Crystal & Space group & Method & Remark & Density of states effective mass for electrons m$_{de}$ with the HSE06 hybrid functional [m₀] \\
\hline
gallium iodate & P6$_3$ & HSE06 with spin-orbit coupling where it matters, at 300 K & - & 1.38 \\
perovskite strontium stannate & Pnma & HSE06 with spin-orbit coupling where it matters, at 300 K & - & 0.34 \\
Nd2Pt2O7 & Fd-3m & HSE06 with spin-orbit coupling where it matters, at 300 K & without spin-orbit coupling & 1.44 \\
YBi$_{15}$O$_{24}$ & Pm & HSE06 with spin-orbit coupling where it matters, at 300 K & - & 0.37 \\
BeAl2SiN4 & I-42m & HSE06 with spin-orbit coupling where it matters, at 300 K & - & 0.38 \\
AcGaO$_3$ & Pm-3m & HSE06 with spin-orbit coupling where it matters, at 300 K & - & 0.28 \\
double perovskite Ba2MgWO6 & Fm-3m & HSE06 with spin-orbit coupling where it matters, at 300 K & - & 3.01 \\
SrAlSiN$_3$ & P2$_1$ & HSE06 with spin-orbit coupling where it matters, at 300 K & - & 1.16 \\